Computed values

[r2SCAN meta-GGA] Au2 Ca1 O8 Sr4 (I4/mmm, #139): electron band mass = 0.61 m_e
[r²SCAN+rVV10] BeCN2 (Cc): electron band mass = 0.70 m_e